Computed values

We ran LDA on PdNi7 in P2/m (+3% biaxial strain in the (001) plane, other dimensions held) and found that its magnetic moment is 0.60 μB/atom.